DFT results

Pt3Ga(101) slab (I4/mcm, No. 140), 9.0 Å film | r²SCAN+SOC | work function Φ 5.17 eV
LaPd6Te2(100) slab (I4mm, No. 107), 8.2 Å film | HSE06 | work function Φ 4.22 eV
TiZrTaSe6, two-dimensional crystal | LDA | work function Φ 5.38 eV
TiPt3, (100)-oriented film, about 8 Å thick, with Ir for the outermost Pt | LDA | work function Φ 4.46 eV
RuNiSi, (001)-oriented film, about 10 Å thick (on the ordered crystal's own axes), with Ir for the outermost Ni | mBEEF | work function Φ 5.02 eV
TiPdP(001) slab (Pnma, No. 62), 10.9 Å film | HSE06 | work function Φ 3.77 eV
Ba2AuCu(110) slab (Fm-3m, No. 225), 8.2 Å film | GGA-PBEsol | work function Φ 2.44 eV
LaPtPdGa2 (P4/nmm), (100) surface, 4.3 Å film | r²SCAN | work function Φ 3.12 eV
TiRuAgAl(100) slab (I-4m2, No. 119), 5.6 Å film | AM05 | work function Φ 4.10 eV
TiTaWAl(110) slab (P4mm, No. 99), 6.9 Å film | optB88-vdW | work function Φ 4.93 eV
Ca4LaSe5, (001)-oriented film, about 15 Å thick ({100} on the underlying cubic axes), with Mg for the outermost Ca | HSEsol+SOC | work function Φ 3.62 eV
CoAg2Cu(11-20) slab (R3m, No. 160), 8.1 Å film | HSE06 | work function Φ 4.01 eV
Pt8Ag (I4/mmm), (100) surface, 10.1 Å film | r²SCAN | work function Φ 5.57 eV
CuAl2AsSe2(100) slab (I-4m2, No. 119), 9.9 Å film | GGA-PBEsol (remark: doubtful) | work function Φ 4.66 eV
Pt2In3(10-10) slab (P-3m1, No. 164), 7.9 Å film | LDA | work function Φ 4.56 eV
Ni7Al(100) slab (I4/mmm, No. 139), 8.7 Å film | GAM | work function Φ 4.59 eV